[HSE06 with spin–orbit coupling] tetragonal Be₂GeP₄Si (#82), hole carriers: thermopower at 600 K for a doping level of 1e+18 cm⁻³ = 621 uV/K, thermopower at 600 K for a doping level of 1e+19 cm⁻³ = 424 uV/K, thermopower at 600 K for a doping level of 1e+20 cm⁻³ = 236 uV/K, thermopower at 600 K for a doping level of 1e+21 cm⁻³ = 82 uV/K
[r2SCAN with spin–orbit coupling] K2NiF4-type O₄Sr₂Zr, electrons as charge carriers: thermopower at 600 K for a doping level of 1e+18 cm⁻³ = -587 uV/K, thermopower at 600 K for a doping level of 1e+19 cm⁻³ = -388 uV/K, thermopower at 600 K for a doping level of 1e+20 cm⁻³ = -192 uV/K, thermopower at 600 K for a doping level of 1e+21 cm⁻³ = -37 uV/K